Computed values

crystal & space group & theory & remark & calculated band gap [eV] \\
\hline
ZnNi$_{5}$V$_{4}$O$_{16}$ & C2/m, #12 & HSE & - & 3.77 \\
full-Heusler NbFe$_{2}$Al & Fm-3m, #225 & DFT-LDA & doubtful: the gap is so narrow that the bands may be crossed or inverted & 0.12 \\